Simulation summary

RPBE//rev-vdW-DF2 gives the reaction Hf(HCl)Cp(NH)Cl* → HfCp(NH)Cl* + HCl* on Hf/N-terminated HfN(100) (remark: only an estimate, as no saddle converged; a reactant or product has no intact minimum; the top lies below the separated reactants or products) a forward activation barrier from the adsorbed reactant of -0.03 eV.
B3LYP-D4/C-PCM gives the third intermediate along the hydrolysis pathway of SiO2 in water, modeled as Si-O bond cleavage in the Si(OH)3-OSi(OH)3 cluster (6 further explicit waters, in pure water, associative path; at this point: adduct) a Si–O distance to the leaving group of 1.952 Å.
LAK on r2SCAN geometries gives a Zn atom (bonded to 4 O; 3.52 Å from the defect) at interstitial H (charge +1; as a hydroxyl; nearest metals Zn at 2.5 Å, Zn at 2.5 Å, In at 2.6 Å, In at 2.7 Å and In at 2.8 Å) in amorphous InGaZnO_x (In/Ga/Zn molar ratio 1/3/2) (remark: such values missed their lab check; a learned potential made the glass) a zinc-67 quadrupolar coupling C_Q of 35.4 MHz.
rev-vdW-DF2 gives the band of the symmetric Mo-C stretch of C bonded to three Mo and O (one mode per cell) at the reacting site after the step W(CO)6 → W(CO)5* + CO* on adsorbate-free Mo(110) (1.1 nm² per periodic cell) (remark: the product may have lower forms) a mean bond distance of the stretching bonds of 2.109 Å.
DD-PBE0 on HSE06 geometries predicts that an Al-for-Ga substitution complexed with a Cd-for-Ga substitution in GaN (charge 0, spin 1/2, about Cs symmetry, nucleus: N with 3 Ga at 1.90 to 1.92 Å and 1 Cd at 2.14 Å, 3.55 Å from the atom with the most spin, mean of 2 alike) has a ¹⁴N Fermi contact hyperfine constant of 1.46 MHz, a dipolar hyperfine coupling T of ¹⁴N (A∥ = A_iso + 2T) of 3.03 MHz, a ¹⁴N NQCC of -0.73 MHz and a Voronoi atomic spin population ρ of 0.055 electrons.
hybrid DFT (HSE06) predicts that a Li-for-Zn substitution complexed with a W-for-In substitution in InGaZnO4 (P2/m, No. 10) (Ga and Zn ordered in rows, charge 0, spin 1, on the In site with 6 O at a mean 2.19 Å, about C1 symmetry) (remark: sensitive to the k-mesh) has a total spin population on the Ga atoms of 0.01 electrons, a total spin population on the In atoms of 0.07 electrons, a total spin population on the Li atoms of 0.00 electrons, a total spin population on the O atoms of 0.38 electrons, a total spin population on the W atoms of 1.53 electrons and a total spin population on the Zn atoms of 0.01 electrons.
DD-r2SCAN gives interstitial Si in 3C-SiC (F-43m) (net spin 1 μB at charge +1 and 0 μB at charge 0) (remark: one charge is never the lowest (negative U)) a ΔQ (+1/0) of 0.71 amu^½ Å and a largest single-atom relaxation between charge states +1 and 0 of 0.05 Å.
DFT (r2SCAN) predicts that tetragonal (P42/nmc) HfO2 with Sc on 6.25% of the cation sites and P on 6.25% of the cation sites (stress-free, one quasi-random Hf28Sc2P2O64 cell) (remark: not checked against measurements; the tetragonal cell is distorted, and is tetragonal only on average; the cell is held, and may deform if free) has an average ion-clamped dielectric constant ε_∞ of 4.58.
r2SCAN on HSE06 geometries predicts that a Mg-for-B substitution complexed with an O-for-N substitution in h-BN (at the measured lattice, charge +1, spin 1/2, about Cs symmetry, nucleus: N with 2 B at 1.42 to 1.43 Å and 1 Mg at 1.95 Å, with the most spin, mean of 2 alike) has a ¹⁴N NQCC of 1.89 MHz and a Voronoi atomic spin population ρ of 0.392 electrons.
ωB97M-V/SMD//B3LYP-D4 gives the aqueous cleavage of the Si-N bond of Si(OH)3-NHSi(NH2)3 (a cluster model of silicon nitride) by water (helped by H3PO4) (3 further explicit waters, etchant at 1 mol/L, an alternative to the lowest path found, associative path) (remark: this method missed its lab check; ωB97M-V's Si-N barriers are far below those from measured etch rates) a ΔG‡(25 °C, largest rise from reactants or any earlier minimum) of 70.2 kJ mol⁻¹.
r2SCAN+rVV10 gives a C atom (in C4H10Al; bonded to 2 H, C and Al, and to Ga of the surface) of reacted AlEt3 (split into C4H10Al (on Ga and O) and C2H5 (on Ga)) on bare β-Ga2O3(010) (coverage 0.73 per nm²) (remark: the surface is metastable, as it has a lower form; other products may be lower) a d_min(C–H) of 1.10 Å, a longest C–H bond of 1.11 Å, a d(C–C) of 1.54 Å, a bond distance R(C–Al) of 2.15 Å, an interatomic distance of the C-Ga bond (adsorbate to substrate) of 2.13 Å and a height z (z = 0 at the top heavy atom of the adsorbate-free surface) of 1.8 Å.
DFT (r2SCAN) gives interstitial Cl in ZrSiO4 (I41/amd) a Bader charge of the Cl atom in charge state +4 of 1.45 e, a Bader charge of the Cl atom in charge state +3 of 0.95 e, a Bader charge of the Cl atom in charge state +1 of 0.05 e, a Bader charge of the Cl atom in charge state -1 of -0.72 e and a Bader charge of the Cl atom in charge state -2 of -0.85 e.